Simulation summary

| Formula | Case | Method | Remark | Smaller of the two fluorine normal-mode frequencies transverse to the reaction path with the host immobilized [cm^-1] | Upper transverse-mode frequency of fluorine in the rigid-lattice approximation [cm^-1] |
|---|---|---|---|---|---|
| transition state for diffusion of F into the Si-terminated C54-TiSi2(111) surface | axes a < b < c, the most weakly bound atom of an adsorbed layer of 10.3 F atoms/nm² (7 per cell), with the others left on the surface, between its most stable site up to 2.15 Å deep and that 2.15 to 4.3 Å deep | rev-vdW-DF2 | the clean surface is partly reconstructed; the layer reconstructs the surface, and other reconstructions may be lower; the saddle leads to a state with a displaced host atom | 250 | 395 |